Relaxed structures from a DFT study of the reaction F* + BF2* → BF3 (ligand's removal by a reducing agent's fragment; following BF3 → BF2* + F*; the grafted B is bonded to two Co of the surface) on bare Co(0001)

They can include metastable forms and reference structures, such as a clean host or a free molecule. Learned potentials proposed many of the starting structures, and made any amorphous part.

A slab (BCo64F3, net moment 115 μB), relaxed in r2SCAN+rVV10 with the first 32 atoms held:
68
Lattice="9.8533 0 0 -4.9267 8.5332 0 0 0 22.5" pbc="T T F"
Co 0 1.422 6
Co 2.463 1.422 6
Co 4.927 1.422 6
Co 7.39 1.422 6
Co -1.232 3.555 6
Co 1.232 3.555 6
Co 3.695 3.555 6
Co 6.158 3.555 6
Co -2.463 5.689 6
Co 0 5.689 6
Co 2.463 5.689 6
Co 4.927 5.689 6
Co -3.695 7.822 6
Co -1.232 7.822 6
Co 1.232 7.822 6
Co 3.695 7.822 6
Co 1.232 0.711 8.001
Co 3.695 0.711 8.001
Co 6.158 0.711 8.001
Co 8.622 0.711 8.001
Co 0 2.844 8.001
Co 2.463 2.844 8.001
Co 4.927 2.844 8.001
Co 7.39 2.844 8.001
Co -1.232 4.978 8.001
Co 1.232 4.978 8.001
Co 3.695 4.978 8.001
Co 6.158 4.978 8.001
Co -2.463 7.111 8.001
Co 0 7.111 8.001
Co 2.463 7.111 8.001
Co 4.927 7.111 8.001
Co 4.913 1.422 10.049
Co 7.388 1.43 10.048
Co 1.225 3.562 10.048
Co 3.694 3.558 10.045
Co 4.924 5.692 10.044
Co 3.694 7.832 10.043
Co 0.01 1.425 10.057
Co 2.459 1.423 10.101
Co -1.236 3.558 10.053
Co 6.159 3.561 10.053
Co -2.468 5.7 10.051
Co -0.011 5.695 10.065
Co 2.46 5.694 10.061
Co -3.693 7.828 10.112
Co -1.237 7.823 10.121
Co 1.218 7.824 10.059
Co 6.152 0.726 11.962
Co 8.631 0.725 11.97
Co -0.014 2.849 11.974
Co 4.928 2.845 11.965
Co 2.459 2.896 11.963
Co 7.398 2.861 11.977
Co -1.228 5.007 12.024
Co 1.227 4.963 11.989
Co 3.697 4.978 11.975
Co 6.17 4.988 11.975
Co 0.047 7.099 12.017
Co 2.472 7.12 11.966
Co 4.885 7.091 11.969
Co 1.224 0.709 12.088
Co 3.697 0.735 12.067
Co -2.474 7.089 12.108
F 2.481 0.034 13.537
B -1.06 5.816 13.863
F -0.241 6.81 14.309
F -1.694 5.188 14.842

A slab (BCo64F3, net moment 115.2 μB), relaxed in r2SCAN+rVV10 with the first 32 atoms held:
68
Lattice="9.8533 0 0 -4.9267 8.5332 0 0 0 22.5" pbc="T T F"
Co 0 1.422 6
Co 2.463 1.422 6
Co 4.927 1.422 6
Co 7.39 1.422 6
Co -1.232 3.555 6
Co 1.232 3.555 6
Co 3.695 3.555 6
Co 6.158 3.555 6
Co -2.463 5.689 6
Co 0 5.689 6
Co 2.463 5.689 6
Co 4.927 5.689 6
Co -3.695 7.822 6
Co -1.232 7.822 6
Co 1.232 7.822 6
Co 3.695 7.822 6
Co 1.232 0.711 8.001
Co 3.695 0.711 8.001
Co 6.158 0.711 8.001
Co 8.622 0.711 8.001
Co 0 2.844 8.001
Co 2.463 2.844 8.001
Co 4.927 2.844 8.001
Co 7.39 2.844 8.001
Co -1.232 4.978 8.001
Co 1.232 4.978 8.001
Co 3.695 4.978 8.001
Co 6.158 4.978 8.001
Co -2.463 7.111 8.001
Co 0 7.111 8.001
Co 2.463 7.111 8.001
Co 4.927 7.111 8.001
Co 7.383 1.422 10.045
Co 1.229 3.559 10.041
Co 3.693 3.569 10.049
Co 6.151 3.559 10.048
Co -2.466 5.693 10.043
Co -0.003 5.696 10.044
Co 0.005 1.418 10.055
Co 2.459 1.42 10.066
Co 4.916 1.418 10.056
Co -1.238 3.557 10.058
Co 2.463 5.692 10.11
Co 4.921 5.694 10.107
Co -3.706 7.827 10.067
Co -1.238 7.824 10.06
Co 1.237 7.815 10.056
Co 3.69 7.82 10.105
Co 1.224 0.715 12.016
Co 3.697 0.701 11.994
Co 6.152 0.698 11.971
Co 8.607 0.756 11.962
Co -0.004 2.848 11.967
Co 4.912 2.846 11.972
Co 7.379 2.844 11.977
Co 2.468 2.86 11.957
Co -1.248 4.995 11.966
Co 1.181 4.96 11.965
Co 6.202 4.953 11.968
Co -2.49 7.128 12.027
Co -0.008 7.112 11.975
Co 3.695 4.969 12.086
Co 2.461 7.125 12.09
Co 4.947 7.094 12.1
F 3.669 6.389 13.548
B -2.999 7.745 13.887
F 1.516 0.405 14.384
F -2.769 6.839 14.828

A slab (BCo64F3, net moment 115.1 μB), relaxed in r2SCAN+rVV10 with the first 32 atoms held:
68
Lattice="9.8533 0 0 -4.9267 8.5332 0 0 0 22.5" pbc="T T F"
Co 0 1.422 6
Co 2.463 1.422 6
Co 4.927 1.422 6
Co 7.39 1.422 6
Co -1.232 3.556 6
Co 1.232 3.556 6
Co 3.695 3.556 6
Co 6.158 3.556 6
Co -2.463 5.689 6
Co 0 5.689 6
Co 2.463 5.689 6
Co 4.927 5.689 6
Co -3.695 7.822 6
Co -1.232 7.822 6
Co 1.232 7.822 6
Co 3.695 7.822 6
Co 1.232 0.711 8.001
Co 3.695 0.711 8.001
Co 6.158 0.711 8.001
Co 8.622 0.711 8.001
Co 0 2.844 8.001
Co 2.463 2.844 8.001
Co 4.927 2.844 8.001
Co 7.39 2.844 8.001
Co -1.232 4.978 8.001
Co 1.232 4.978 8.001
Co 3.695 4.978 8.001
Co 6.158 4.978 8.001
Co -2.463 7.111 8.001
Co 0 7.111 8.001
Co 2.463 7.111 8.001
Co 4.927 7.111 8.001
Co 4.922 1.421 10.049
Co 3.69 3.556 10.046
Co 2.455 5.691 10.049
Co 0.003 1.416 10.07
Co 2.452 1.416 10.069
Co 7.387 1.43 10.058
Co -1.235 3.558 10.053
Co 1.224 3.558 10.053
Co 6.155 3.562 10.063
Co -2.476 5.695 10.095
Co -0.003 5.69 10.051
Co 4.933 5.696 10.082
Co -3.7 7.824 10.096
Co -1.251 7.818 10.074
Co 1.225 7.826 10.054
Co 3.7 7.822 10.068
Co 3.724 0.729 11.97
Co 6.157 0.71 11.981
Co 8.587 0.731 11.972
Co 2.457 2.849 11.967
Co 4.909 2.841 11.966
Co -0.005 2.854 11.977
Co 7.404 2.852 11.992
Co 6.14 4.942 12.021
Co -1.244 4.974 12.026
Co 1.213 4.983 11.972
Co 3.679 4.977 11.963
Co 0.006 7.103 11.974
Co 2.455 7.111 11.971
Co 4.878 7.097 12.045
Co 1.23 0.761 12.053
Co -2.39 7.089 12.088
F -3.711 7.827 13.452
B -2.016 4.909 13.873
F 6.551 4.948 14.32
F -1.131 4.839 14.857
